Calculated properties

| Crystal | Theory | Remark | Harmonic specific heat at 500 K [J/g·K] | Harmonic specific heat at 600 K [J/g·K] |
|---|---|---|---|---|
| melt-quenched amorphous silicon-nitrogen-oxygen-hydrogen (58 at.% Si, 15 at.% N, 10 at.% O and 17 at.% H, density 2.235 g/cm³) | r²SCAN+rVV10 | a learned potential made the glass | 0.983 | 1.04 |